Simulation summary

| compound | symmetry | theory | min. optical phonon freq. at Γ (imag. as negative) [cm⁻¹] |
|---|---|---|---|
| Pb6Se5 | C2/m | DFT-PBEsol | 26.69 |
| MgAg2GeS4 | I-4 | DFT-PBEsol | 30.47 |
| CoVS3 | P21/m | SevenNet-0 (machine-learned potential) | 90.17 |
| Fe6Pt5Ni | Immm | EAM (force field) | 63.87 |